Calculations on the elementary step cyclo[CCHCH(O)CHCHCH]* + O* -> cyclo[CCCH(O)CHCHCH]* + OH* on the Mo(110) surface with optB88-vdW//rev-vdW-DF2 (remark: not checked against measurements) yield a ΔE_rxn (species adsorbed separately) of 1.07 eV.
With rev-vdW-DF2, we obtain for the reaction W(C2H5)Cl4* → W(C2H4)Cl4* + H* on W(110) (remark: this method puts whole depositions too far uphill) a ΔE_rxn (species adsorbed separately) of -0.85 eV.
With RPBE//rev-vdW-DF2, we obtain for the reaction Mo(N(CH3)2)4* → Mo(N(CH3)2)3* + N(CH3)2* on Si-terminated tetragonal MoSi2(112) precovered with 15.7 Si per nm² (A = 1.65 nm²) (remark: this method puts whole depositions too far uphill; the surface itself rearranges; the layer rearranges into a lower form than its reference; an adsorbed state may be short-lived; the search may have missed a lower arrangement of the layer; the layer is metastable) a ΔE_rxn (species adsorbed separately) of -1.87 eV.
Calculations on the reaction of adsorbed Ti(CH₃)Br₃ with adsorbed H to form adsorbed TiBr₃ and adsorbed CH₄ on the Al-terminated (110) facet of Al₃Ti with rev-vdW-DF2 (remark: this method puts whole depositions too far uphill; the program warned about an electronic state) yield a ΔE_rxn (species adsorbed separately) of -0.22 eV.
With optB88-vdW//r²SCAN+rVV10, we obtain for the reaction O-H* + Si(NCO)4 → O-Si(NCO)3* + HNCO on amorphous SiO₂ with 4.1×10¹⁴ OH/cm² (supercell area of 1.45 nm²) (remark: not checked against measurements; one patch of a glass that a learned potential made; the slab has a lower form) an energy of the adsorbed products relative to the separated reactants of -1.17 eV, an overall reaction energy, separated reactants to separated products of -0.56 eV and an E_des of the gaseous product of 0.60 eV.
Calculations on the reaction Ti(N(CH3)2)(NH2)(Cp)* → Ti(N(CH3)2)(Cp)* + NH2* on N/Ti-terminated TiN(100) with r²SCAN+rVV10//rev-vdW-DF2 (remark: this method puts whole depositions too far uphill) yield a ΔE_rxn (species adsorbed separately) of 1.08 eV.
Calculations on CH₃* + O* → CH₂* + OH* on Ru(0001) with r²SCAN+rVV10//rev-vdW-DF2 (remark: not checked against measurements) yield a ΔE_rxn (species adsorbed separately) of 0.57 eV.
Calculations on the etch step CCl4(g) → CCl (on 4 Ta) + 3 Cl (each on 3 Ta) (CCl4 breaking its C-Cl bond) on clean Ta(110) (cell area 1.23 nm²) with rev-vdW-DF2//r²SCAN+rVV10 (remark: not checked against measurements) yield a reaction energy ΔEr from the isolated reactants to the product of -10.43 eV.
Calculations on the dissociation of adsorbed RuO into adsorbed Ru and O on Al-terminated RuAl(100) with RPBE//rev-vdW-DF2 (remark: this method puts whole depositions too far uphill) yield a ΔE_rxn (species adsorbed separately) of -0.57 eV.
With r²SCAN+rVV10//rev-vdW-DF2, we obtain for the elementary step cyclo[CCCH₂CH₂CCCH₂CH]* + O* -> cyclo[CCCH₂CHCCCHCH₂]* + OH* on the Ir(211) surface (remark: not checked against measurements) a ΔE_rxn (species adsorbed separately) of 0.03 eV.
With RPBE//r²SCAN+rVV10, we obtain for the etch step *TiCl + *O + HF(g) + HF(g) → *TiCl-F + *O-H + HF(g) (HF splitting its H-F bond over TiCl and O, with a second HF as the proton's relay) on chlorinated rutile TiO2(110), with 2.6 terminal Cl and 2.6 bridging Cl per nm² (1.15 nm² cell) (remark: not checked against measurements; includes the strain of a crowded layer; other bonds change too; sensitive to the slab's thickness; the product isn't quite the equation's) an overall reaction energy, separated reactants to separated products of -0.44 eV, an energy of the adsorbed products relative to the separated reactants, before desorption of -0.73 eV and a desorption energy of the volatile product of 0.29 eV.
With RPBE//rev-vdW-DF2, we obtain for HF* dissociation to F* and H* on the Al-terminated θ-CuAl₂(001) surface (remark: not checked against measurements) a ΔE_rxn (species adsorbed separately) of -1.59 eV.